Calculated properties

When the point defect C_{i} in linnaeite (Co3S4) is calculated with r2SCAN meta-GGA, the effective volume of one added carbon atom is 0.3 Å^3 and the net cell magnetic moment change ΔM for one added C atom is 0.25 μ_B.
When VP4 (C2/c, No. 15) is calculated with HSEsol, the theoretical min. direct gap is 1.16 eV, the density is 3.59 g/cc and the E_compound − E_competing phases is -65 meV per atom.